Computed values

- the reactant complex of the gas-phase protolysis IrCl3 + (CH3)2NNH2 → Ir(CH3N(CH3)NH)Cl2 + HCl, triplet: ωB97X-D3(BJ) H-Cl bond distance (bond that forms during the reaction) 2.71 Å, Mayer bond index of the H-Cl bond that the reaction creates 0.02
- a-InGaZnO₄ (6.9 OH/nm²), reaction OH* + aniline → NHPh* + H2O (surface group's replacement), lateral cell size 1.16 nm²: r²SCAN+rVV10 (remark: not checked against measurements; one patch of a glass that a learned potential made; other bonds change too) energy of reaction ΔEr (reactants and products both separated) 0.23 eV, E_des of the gas-phase product 1.12 eV
- W at the Σ17 (410) symmetric tilt grain boundary ([001] tilt axis) in fcc Cu, 1 solute atom per 0.79 nm²: DFT-PBEsol (remark: the same calculation in r2SCAN missed its lab check) energy change on moving the solute from a substitutional site in bulk Cu to the most stable segregation site -0.69 eV
- (101)-oriented α-cristobalite SiO₂ with a single-silanol surface concentration of 4.9 × 10¹⁴ cm⁻², C atom (in a molecule with no bond to the surface; bonded to 3 H and C; one of 4 alike) of intact adsorbed Ni(acac)2, adsorbate coverage of 0.61 per nm²: HSE06 ΔSCF on r²SCAN+rVV10 geometries (remark: its lab check passed, but had no case like this) EB(C 1s) (adsorbate-free surface E_vac = 0, calibrated to one experimental line) 290.83 eV
- reaction Ir(MeCp)(cod)* → Ir(MeCp)* + cod* on Ir(211) precovered with 7.7 NH per nm², 1.82 nm² cell, cod: 1,5-cyclooctadiene: r²SCAN+rVV10//rev-vdW-DF2 (remark: the same calculation in rev-vdW-DF2 missed its lab check on clean surfaces' barriers; DFT didn't follow the whole path) transition-state energy relative to the adsorbed reactant 1.53 eV, transition-state energy relative to the gas-phase reactant 0.26 eV
- HfZrO₄ [P2₁], substitutional Au impurity at the Hf site, atomically ordered alloy, each species in equilibrium with its pure elemental phase: rev-vdW-DF2 with HSE06 band edges (remark: not checked against measurements) defect formation enthalpy with the Fermi energy at midgap 10.82 eV, most stable charge state with the Fermi level at midgap -1 e
- unmodified gold (111), ordered monolayer of the amine C12H27N (R-NH2 → RNH2*, R = dodecyl), 2-molecule cell, 3.92 molecules/nm²: rev-vdW-DF2 (remark: this kind of calculation missed its lab check; such changes were mostly too negative; without the herringbone reconstruction) change in work function after coating (Δφ) -2.54 eV
- the reaction SiH3N(CH3)2* → SiH2N(CH3)2* + H* on Si-terminated IrSi(011) (axes b < a < c) precovered with 3.8 PF3 per nm², 1.57 nm² cell: harmonic transition-state theory on RPBE//rev-vdW-DF2 (remark: the layer rearranges into a higher form than its reference, and a lower one may exist; may be too fast, as any rise to the separated fragments isn't counted; the reactant is unbound in this method, so this means little) log10(kf/s⁻¹) at 200 °C 8.1, log10(kf/s⁻¹) at 300 °C 8.8, log10(kf/s⁻¹) at 400 °C 9.4